{"compound": "FePdNi6", "space_group": "P4/mmm", "system": "+4.5% biaxial strain in the (001) plane, other dimensions held", "method": "PET-OMat-S (machine-learned potential)", "total energy per atom referenced to zero strain [meV atom⁻¹]": 52.27, "mean biaxial stress (tension positive) [GPa]": 14.53}
{"compound": "Al4TbY", "space_group": "P6/mmm, hexagonal", "system": "under biaxial strain of +1.2% in the (11-20) plane", "method": "MACE-MPA-0 (machine-learned potential)", "total energy per atom referenced to zero strain [meV atom⁻¹]": 2.904, "mean biaxial stress (tension positive) [GPa]": 1.809}
{"compound": "zincblende InP", "space_group": "F-43m, cubic", "system": "under biaxial strain of +0.5% in the (001) plane", "method": "PBEsol+D3(BJ)", "total energy per atom referenced to zero strain [meV atom⁻¹]": 0.344, "mean biaxial stress (tension positive) [GPa]": 0.432}
{"compound": "ordered Ta0.5Nb0.5P", "space_group": "Pc, monoclinic", "system": "under biaxial strain of +1.5% in the (001) plane", "method": "PBEsol", "total energy per atom referenced to zero strain [meV atom⁻¹]": 8.837, "mean biaxial stress (tension positive) [GPa]": 6.148}
{"compound": "Nb2W2Se7Te", "space_group": "Cm", "system": "-1.5% biaxial strain in the (100) plane", "method": "LDA", "total energy per atom referenced to zero strain [meV atom⁻¹]": 6.559, "mean biaxial stress (tension positive) [GPa]": -3.240}
{"compound": "Mn2Te4Zn", "space_group": "Fd-3m, cubic", "system": "under biaxial strain of +1.5% in the (111) plane", "method": "CHGNet 0.3.0 (machine-learned potential)", "total energy per atom referenced to zero strain [meV atom⁻¹]": 0.911, "mean biaxial stress (tension positive) [GPa]": 0.324}
{"compound": "ordered Cs0.75Rb0.25Cl", "space_group": "Cmmm, orthorhombic", "system": "under biaxial strain of -1% in the (001) plane", "method": "PBE", "total energy per atom referenced to zero strain [meV atom⁻¹]": 1.072, "mean biaxial stress (tension positive) [GPa]": -0.391}
{"compound": "Al2NaZn2", "space_group": "I4/mmm, tetragonal", "system": "+3.6% [001]/[110] shear strain", "method": "PET-OMAD-S (machine-learned potential)", "total energy per atom referenced to zero strain [meV atom⁻¹]": 2.110, "shearing stress [GPa]": 0.986}